DFT results

monoanion [PtCl₂(OH)₃(H₂O)]⁻ in water solution, octahedral, singlet by B3LYP-D4/C-PCM with no outer waters -> length of the O–H bond to the most positive H atom 0.976 Å, zero point energy EZP 179.3 kJ mol⁻¹, number of atoms coordinated to Pt 6